Computed values

At the r2SCAN+rVV10 level, AlSCl [R3m] shows a total magnetic moment per atom of 0.00 Bohr magnetons per atom.